formula & system & method & remark & result \\
\hline
gaseous Fe(CO)2 & name: dicarbonyliron & PBE0-D3(BJ)//ωB97X-D3(BJ) & - & adiabatic ionization energy 6.41 eV \\
gaseous RuF(CO) & name: carbonylfluororuthenium & PBE0-D3(BJ)//ωB97X-D3(BJ) & not checked against measurements; a ground state's spin is unsure & adiabatic ionization energy 8.77 eV \\
gaseous Sc(SiH3)Cl & name: chloro(silyl)scandium & ωB97M-V//ωB97X-D3(BJ) & not checked against measurements & adiabatic ionization energy (the cation is rearranged) 6.68 eV \\
gaseous OsO & name: osmium monoxide & CCSD(T)//ωB97X-D3(BJ) & not checked against measurements; a ground state's spin is unsure; lacks the spin-orbit correction & adiabatic ionization energy 8.84 eV; vertical electron affinity 1.49 eV; adiabatic electron affinity 1.98 eV \\